Calculated properties

Within r2SCAN with HSE06 band edges, a Li-for-Zn substitution in ZnRhF5 (C2/c, No. 15) (remark: further charges may be stable) is found to have a PL FWHM (300 K, electron capture, initial charge 0) of 0.61 eV.

P on Si's site in Ca3ZrSi2O9 (P21/c) (site 4e at 0.4 0.14 0.81) was studied in HSE06 (remark: further charges may be stable), where its (+/-) CTL above the VBM equals 5.00 eV and its (+/-) CTL below the CBM equals 1.33 eV.

Within r2SCAN with HSE06 band edges, the Sn vacancy in TiSnO4 (I4_1md, No. 109) (remark: further charges may be stable) is found to have an unpaired-electron count n_unp at a net charge of +1 of 1 and an unpaired-electron count n_unp at a net charge of -4 of 0.00.

Zn2Fe3VO8(100) (C2/m, No. 12) (Zn-terminated, with Fe2O4 beneath, from the bulk band edges) was studied in r2SCAN+U, where its VBM depth below vacuum equals 4.17 eV.

A Mn-for-Al substitution in AgAlO2 (Pna2_1, No. 33) was studied in r2SCAN with HSE06 band edges (remark: further charges may be stable), where its FWHM at 300 K of the luminescence from hole capture by a centre of charge 0 equals 0.52 eV.

Within r2SCAN, a complex of a Li-for-Ga substitution and a F-for-O substitution in β-Ga2O3 (C2/m, No. 12) is found to have a complex binding energy ((F_O–Li_Ga)²⁺ formed from F_O⁺ + Li_Ga⁺, > 0 is attractive) of 0.35 eV, a complex binding energy ((F_O–Li_Ga)⁺ formed from F_O⁺ + Li_Ga⁰, > 0 is attractive) of 1.10 eV, a complex binding energy ((F_O–Li_Ga)⁰ formed from F_O⁺ + Li_Ga⁻, > 0 is attractive) of 1.39 eV and a complex binding energy ((F_O–Li_Ga)⁻ formed from F_O⁺ + Li_Ga²⁻, > 0 is attractive) of 1.63 eV.

Within HSE06, the (100) surface of LaCrS3 (Pnma) (ending in S over La, from the bulk band edges) is found to have a VBM depth below vacuum of 5.71 eV.

Within HSE06, cubic Na3PSe4(110) (terminated by half a plane of Na, with Se beneath, from the bulk band edges) is found to have a VBM depth below vacuum of 4.64 eV.

Within r2SCAN with HSE06 band edges, the Cu vacancy in Cu4Zr7S16 (R3m, No. 160) (3a site, fractional coordinates 0, 0, 0.12, growth limit where the defect forms most readily) (remark: further charges may be stable) is found to have a defect formation energy of the 0 charge state for EF at the valence band edge of 1.08 eV and a defect formation energy of the -1 charge state for EF at the valence band edge of 1.10 eV.

Within r2SCAN, HfTaFe4(100) (F-43m, No. 216) (Hf-terminated, with 2 Fe beneath and, on the other side, terminated by 2 Fe, with Ta beneath) is found to have a mean E_surf of 2.83 J/m^2 and a mean tensile surface stress averaged over in-plane directions of 2.2 N/m.

Within r2SCAN+rVV10, a random alloy of Pb0.733Hg0.267Te (Fm-3m) is found to have an atomic volume of 33.5 A^3/atom.

Within r2SCAN, Ag2P2O7(110) (C2/m, No. 12) (terminated by 2 O, with Ag beneath) is found to have a μ_loc (topmost Ag atoms) of 0.35 Bohr magnetons.

Cu2Ga2TeSe3(001) (C2, No. 5) (Se-terminated, with Ga beneath, from the bulk band edges) was studied in HSE06, where its VBM depth below vacuum equals 5.63 eV.

Within r2SCAN, a complex of a substitutional Ge impurity and a substitutional B impurity in diamond cubic Si is found to have an E(d = 3.85 Å) − E(nearest pair) for q = -1 (lowest found) of -0.05 eV, an E(d = 4.52 Å) − E(nearest pair) for q = -1 (lowest found) of -0.03 eV and an E(d = 5.45 Å) − E(nearest pair) for q = -1 (lowest found) of -0.04 eV.

Within r2SCAN, Ta3Mo5(011) (Immm, No. 71) (Ta-terminated, with Mo and Ta beneath) is found to have a work function Φ of 4.22 eV.

The (11-20) surface of LaIr5 (P6/mmm) (ending in 2 Ir over LaIr3) was studied in r2SCAN, where its work function Φ equals 4.29 eV.

DyCl3(021) (Cmcm, No. 63) (Cl-terminated, with Dy beneath, from the bulk band edges) was studied in r2SCAN+rVV10 (remark: 4f levels left out), where its VBM depth below vacuum equals 8.04 eV.

A complex of a Sc-for-Si substitution and a Mg-for-Si substitution in 4H-SiC was studied in HSE06, where its complex binding energy ((Mg_Si–Sc_Si)⁺ formed from Mg_Si⁺ + Sc_Si⁰, > 0 is attractive) equals 0.03 eV, its complex binding energy ((Mg_Si–Sc_Si)⁰ formed from Mg_Si⁰ + Sc_Si⁰, > 0 is attractive) equals 0.21 eV, its complex binding energy ((Mg_Si–Sc_Si)⁻ formed from Mg_Si⁰ + Sc_Si⁻, > 0 is attractive) equals 0.09 eV, its complex binding energy ((Mg_Si–Sc_Si)²⁻ formed from Mg_Si⁻ + Sc_Si⁻, > 0 is attractive) equals -0.26 eV and its complex binding energy ((Mg_Si–Sc_Si)³⁻ formed from Mg_Si²⁻ + Sc_Si⁻, > 0 is attractive) equals -0.91 eV.

Within r2SCAN, FeCoB2(111) (Amm2, No. 38) (B-terminated, with Fe beneath and, on the other side, B-terminated, with Co beneath) is found to have a mean E_surf of 2.17 J/m^2 and a mean tensile surface stress averaged over in-plane directions of 3.5 N/m.

BaCuN(001) (C2/c, No. 15) (terminated by half a plane of Ba, with Ba and N beneath) was studied in r2SCAN, where its vertical relaxation of surface barium (negative towards the centre of the slab) equals -0.01 Å.

A random alloy of Zn0.886Cd0.114Te (F-43m, No. 216) was studied in HSE06, where its computed Eg^SOC equals 1.94 eV and its computed band-gap bowing equals 0.30 eV.

A neutral V vacancy in V2IrB2 (Pnnm) (site 4g at 0.32 0.87 0, V-rich) was studied in r2SCAN, where its E_f (unrelaxed) equals 3.36 eV and its total magnetic moment change ΔM equals 0.0 Bohr magnetons.

Within HSE06, In on Sn's site next to Zn on Sn's site in rutile SnO2 (P42/mnm) (remark: the host may rearrange around In_Sn–Zn_Sn(0)) is found to have a complex binding energy ((In_Sn–Zn_Sn)⁰ formed from In_Sn⁰ + Zn_Sn⁰, > 0 is attractive) of 1.35 eV.

Within r2SCAN, 8H-ZnS(10-10) (P6_3mc, No. 186) (Zn2S2-terminated, with Zn3S3 beneath, from the bulk band edges) is found to have a VBM depth below vacuum of 6.55 eV. Experimentally, ZnS (phase not stated) has an ionisation energy of 7.5 eV.

BiAs3S6(001) (P2_1/m, No. 11) (S-terminated, with As and S beneath, from the bulk band edges) was studied in r2SCAN+rVV10, where its EA equals 4.36 eV.

Within r2SCAN, Pr2Mn3Sb4S12(01-1) (P-1, No. 2) (S-terminated, with Sb beneath, from the bulk band edges) (remark: 4f levels left out) is found to have a VBM depth below vacuum of 5.18 eV.

Cu migration by the interstitial mechanism in HfZrO4 (ordered ferroelectric, charge +1) was studied in CCSD(T) embedded in RPA+ (remark: this method missed its lab check), where its activation energy for migration along [1 0 0] equals 1.12 eV.

S vacancy in ZnAlAsS (R3m) was studied in r2SCAN with HSE06 band edges (remark: further charges may be stable), where its PL FWHM (300 K, electron capture, initial charge +2) equals 0.45 eV.

A Si-for-Sb substitution in Ba2InSbO6 (Fm-3m, No. 225) (in the growth environment that most promotes this defect) was studied in r2SCAN with HSE06 band edges (remark: further charges may be stable), where its defect formation energy at mid-gap equals 3.42 eV.

Within HSE06, a native Cd interstitial in CdZnTe2 (R3m, No. 160) (remark: further charges may be stable) is found to have a (2+/+) CTL above the VBM of 1.42 eV, a (2+/+) CTL below the CBM of 0.27 eV, a (+/0) CTL above the VBM of 1.44 eV and a (+/0) CTL below the CBM of 0.25 eV.

Within r2SCAN+rVV10 with HSE06 band edges, a Tm-for-Bi substitution in rhombohedral Bi2Se3 (in the growth environment that most promotes this defect) is found to have a defect formation energy at mid-gap of 0.10 eV.

Within HSE06, Cu2ZnSnSe3S(1-10) (P1, No. 1) (ZnSe-terminated, with CuSe beneath, from the bulk band edges) is found to have an EA of 5.23 eV.